DFT results

BaZnOTe (P63mc), hole carriers
functional: r²SCAN with spin–orbit coupling
highest power factor over relaxation time (with a coefficient of at least 100 microvolt per K, 900 K): 17 ×10¹⁰ W/(m K² s)

Ba4SrSn5O15 (P4/mmm), holes
functional: r²SCAN with spin–orbit coupling
highest power factor over relaxation time (300 K): 16 ×10¹⁰ W/(m K² s)
highest power factor over relaxation time (600 K): 35 ×10¹⁰ W/(m K² s)
highest power factor over relaxation time (900 K): 50 ×10¹⁰ W/(m K² s)

rubidium bromate (RbBrO3) (R3m), hole carriers
functional: HSE06 with spin–orbit coupling
highest power factor over relaxation time (300 K): 5.8 ×10¹⁰ W/(m K² s)
highest power factor over relaxation time (600 K): 15 ×10¹⁰ W/(m K² s)
highest power factor over relaxation time (900 K): 23 ×10¹⁰ W/(m K² s)

MgZn4S5 (P3m1), CB electrons
functional: HSE06 with spin–orbit coupling
highest power factor over relaxation time (300 K): 1.7 ×10¹⁰ W/(m K² s)
highest power factor over relaxation time (600 K): 4.3 ×10¹⁰ W/(m K² s)
highest power factor over relaxation time (900 K): 8.3 ×10¹⁰ W/(m K² s)

Li2In2SiS6 (Cc), hole carriers
functional: r²SCAN with spin–orbit coupling
highest power factor over relaxation time (600 K): 21 ×10¹⁰ W/(m K² s)
highest power factor over relaxation time (900 K): 27 ×10¹⁰ W/(m K² s)

Sr3CaHf4O12 (Pm), hole carriers
functional: r²SCAN with spin–orbit coupling
highest power factor over relaxation time (900 K): 40 ×10¹⁰ W/(m K² s)

hafnium diphosphide (HfP2) (Pnma), hole carriers
functional: r²SCAN with spin–orbit coupling
remark: The undoped crystal's own electrons and holes change the coefficient by 10 μV/K or more up to 10²¹ per cm³ at 300 K, up to 10²¹ at 600 K and up to 10²¹ at 900 K, and the second set's often at heavier doping and lower temperature too. Those values, of which some even have their sign reversed, hang on the overlap, and on giving electrons and holes the same relaxation time. r2SCAN can close a real gap. HSE06 gives these bands no gap
highest power factor over relaxation time (900 K): 0.46 ×10¹⁰ W/(m K² s)

Ge2Sb2Se5 (P-3m1), hole carriers
functional: HSE06 with spin–orbit coupling
highest power factor over relaxation time (with a coefficient of at least 100 microvolt per K, 300 K): 13 ×10¹⁰ W/(m K² s)